When CsKNa2Te2 (I-4m2) is calculated with HSE06 (remark: doubtful: it includes the strain energy of another functional's geometry), the energy per atom referenced to the P4mm atomic arrangement is -3.360 meV atom⁻¹.